First-principles data

With DFT-PBEsol, we obtain for the (110) facet of cubic BAs [F-43m] (thickness t = 6.8 Å) an E_vac − E_CBM of 4.90 eV.
With RPBE, we obtain for the (11-20) facet of CdInAlO4 [R3m] (thickness t = 8.4 Å) an E_vac − E_CBM of 4.45 eV.
Calculations on an atomically thin sheet of ordered W0.5Mo0.5Se2 [Pm] (thickness of 4 layers) with HSE06@PBE (remark: doubtful) yield an E_vac − E_CBM of 3.69 eV.
Calculations on a sheet of BP [P63/mmc] (1 layer) with DFT-PBEsol yield an E_vac − E_CBM of 4.31 eV.
With DFT-r2SCAN, we obtain for the (010) facet of Ga3AlAs2P2 [Cm] (thickness t = 3.9 Å) an E_vac − E_CBM of 3.63 eV.
Calculations on the (010) facet of ordered Sn0.5Ge0.5O2 [Cmmm] (thickness t = 16.4 Å) with DFT-r2SCAN yield an E_vac − E_CBM of 6.31 eV.
With rSCAN, we obtain for the (100) facet of β-Ag2Se (thickness t = 9.0 Å) an E_vac − E_CBM of 4.21 eV.
With DFT-PBEsol, we obtain for the (100) facet of ordered SnS0.5Se0.5 [Pmn2_1] (thickness t = 8.2 Å) an E_vac − E_CBM of 4.20 eV.
With DFT-PBEsol, we obtain for the (001) surface of Ca2VN3 [C2/c] (11.5 Å film) an E_vac − E_CBM of 2.93 eV.
With DFT-PBEsol, we obtain for the (010) facet of GeSiN2O [Cc] (thickness t = 11.3 Å) an E_vac − E_CBM of 4.18 eV.
With DFT-PBE, we obtain for the (11-20) surface of Ga2AlN3 [P3m1] (6.4 Å film) an E_vac − E_CBM of 3.96 eV.
Calculations on the (010) facet of Hg2ZnSSe2 [Cm] (thickness t = 8.5 Å) with DFT-PBE yield an E_vac − E_CBM of 4.66 eV.
Calculations on the (010) facet of ordered Ga0.5Al0.5As [Cm] (thickness t = 10.1 Å) with DFT-PBE yield an E_vac − E_CBM of 4.36 eV.
Calculations on a (11-20) slab of ordered Cd0.5Hg0.5S (approximately 8 Å thick, {110} in cubic notation) with HSE06@PBE yield an E_vac − E_CBM of 4.51 eV.
Calculations on the (100) facet of ordered Sn0.25Si0.75 [Pmn2_1] (d_slab = 8.1 Å, hydrogen termination) with HSE06@PBE yield an E_vac − E_CBM of 3.27 eV.
With PBE+D3(BJ), we obtain for an atomically thin sheet of ordered WSe1.5S0.5 [Cm] (thickness of 2 layers) (remark: doubtful) an E_vac − E_CBM of 4.04 eV.